DFT results

In experiments on BaZrO3 (Pm-3m), a = 4.19 Å and the density is 6.23 g/cm³ (cubic perovskite, theoretical density). When cubic barium zirconium oxide is calculated with PBE, the lattice parameter a is 4.231 Å, the density is 6.062 g/cm³, the mean nearest-neighbour distance is 2.291 Å and the mean Ba–neighbor distance (12 nearest neighbors) is 2.992 Å.
When CuAu-ordered In0.5Ga0.5P is calculated with PBEsol, the lattice parameter a is 3.988 Å, the unit-cell edge length c is 5.682 Å, the density is 4.530 g/cm³, the mean nearest-neighbour distance is 2.415 Å and the mean Ga–neighbor distance (4 nearest neighbors) is 2.381 Å.
We ran PBE+D3(BJ) on a two-dimensional (2D) nanosheet of MoSeTe (two layers, parallel, Se over Te) and found that its lattice parameter a is 3.389 Å, its mean nearest-neighbour distance is 2.599 Å, its vertical height h between the lowest and highest atoms is 10.79 Å and its interlayer separation d (center to center) is 7.291 Å.
We ran PBE+D3(BJ) on a two-dimensional (2D) nanosheet of SnS2 (stannic sulfide) (two layers, parallel, S over Sn) and found that its lattice parameter a is 3.659 Å, its mean nearest-neighbour distance is 2.579 Å, its vertical height h between the lowest and highest atoms is 8.904 Å and its interlayer separation d (center to center) is 5.943 Å.